First-principles data

Crystal & Space group & Method & Resistivity times mean free path along worst axis [×10⁻¹⁶ Ω m²] \\
\hline
Sc6Zn2In & Immm & DFT (r2SCAN) & 82.3 \\